Computed values

With PBEsol on HSE06 geometries, we obtain for P on Ge's site next to a vacancy of Si in zinc-blende SiGe [F-43m] (an ordered alloy, charge -1, spin 1, about C3v symmetry, nucleus: Ge with 4 Si at 2.40 to 2.41 Å, 4.09 Å from the atom with the most spin, mean of 3 alike) (remark: the ground state is unsure; the isotropic part lacks core polarization) a ⁷³Ge isotropic HF parameter a of -3.87 MHz and a ⁷³Ge anisotropic hf coupling A_aniso (A∥ = A_iso + 2A_aniso) of -0.71 MHz.
With a collision-limit estimate on ωB97M(2)//PBE0-D3(BJ), we obtain for the gas-phase reaction InMe(OMe)2 → In(OMe)2 + Me (remark: not checked against measurements) a log10 of an upper bound on the high-pressure rate constant in s⁻¹ at 200 °C of -11.7, a log10 of an upper bound on the high-pressure rate constant in s⁻¹ at 300 °C of -6.7 and a log10 of an upper bound on the high-pressure rate constant in s⁻¹ at 400 °C of -3.1.
With rev-vdW-DF2, we obtain for free-standing h-BN monolayer with an Sc adatom (remark: the electrons may not be bound; such values missed their lab check) a (0/−1) defect level above the top of the valence band of 4.40 eV and a CTL (0/-1) w.r.t. vacuum of -1.57 eV.
Calculations on the gas-phase dissociative ionization e⁻ + TiCl3(acac) → TiCl3⁺ + acac + 2 e⁻ (acac: acetylacetonato) with r2SCAN-D4//ωB97X-D3(BJ) (remark: not checked against measurements) yield an Eth (thermochemical, 0 K) of 12.74 eV.
With r2SCAN+rVV10, we obtain for the reaction O-H* + SiPh(OMe)3 → O-Si(OMe)3* + C6H6 (first ligand exchange) on α-cristobalite SiO2(101) with single silanols (one OH per surface Si) at 4.9 per nm² (periodic surface cell, 1.63 nm²) a difference in zero-point energy between the transition state and the adsorbed state of -0.14 eV, a difference in zero-point energy between the transition state and the separated reactants of -0.13 eV, a ZPE correction to the adsorption energy of the unreacted adsorbed state of 0.01 eV and a change in the reaction energy on including ZPE, for separated reactants going to separated products of 0.03 eV.
With DFT (r2SCAN), we obtain for Mg at the Σ13 (510)[001] symmetric tilt grain boundary in fcc Cu (substituting for Cu 1.2 Å from the boundary plane, one solute atom per 0.98 nm²) (remark: this method missed its lab check) a ΔE_seg (bulk Cu substitutional reference, negative = exothermic segregation) of -0.09 eV.
Calculations on a near-interface Ge dangling bond with three Ge back-bonds at GeO2/Ge(001) in model 2 (depth in Ge = 2.3 Å, relative to interface 1) with TASK (remark: one site in one model; the same calculation in HSE06 failed its lab check on Si and SiC) yield a U_eff (q = 0) of 0.37 eV.
Calculations on Al,Nb co-doped antipolar orthorhombic Pbca HfO2 with 6.25% Al and 6.25% Nb on the cation sites (unstressed, disorder represented by a single Hf28Al2Nb2O64 quasirandom cell) with r2SCAN+rVV10 (remark: not checked against measurements) yield an energy referenced to the polar Pca21 structure of 0.6 meV per formula unit.